First-principles data

With hybrid DFT (HSE06), we obtain for interstitial H near the interface of orthorhombic HfO2(100) on amorphous SiO2 (6.4 Å into the amorphous SiO2 from interface 1, bonded to 1 O at charge +1, bonded to 1 Si at charge -1) (remark: one site in one model; a metastable level; the H stays a proton, with its electrons on the stack's own atoms; this method missed its lab check) a thermodynamic transition level (+1/0) with respect to the valence band maximum of orthorhombic HfO2 of 4.72 eV, an ε(+1/0) below the CBM of orthorhombic HfO2 of 1.31 eV, an E(+1/0) − EV, with EV of amorphous SiO2 of 5.18 eV and an E_CBM(a-SiO2) − ε(+1/0) of 2.29 eV.